{"compound": "silver bismuth telluride", "space_group": "R-3m", "method": "HSE06", "computed direct band gap [eV]": 1.39, "experimental value": "AgBiTe2 (rocksalt (B1), Fm-3m): band gap 0.3 eV"}